Computed values

a single Mo adatom on Al(111) with Pt in a quarter of its top layer was studied in r2SCAN+rVV10 (remark: the adatom is metastable, as it's lower once it enters or rearranges the surface; the added element's arrangement is assumed), where its distance to the closest Al atom at the energetically most favorable site equals 2.55 angstrom, its height above the topmost atom of the clean surface at the most stable adsorption site equals 2.03 angstrom and its absolute value of the Hirshfeld-projected spin moment on the adatom, most stable site equals 3.10 μB.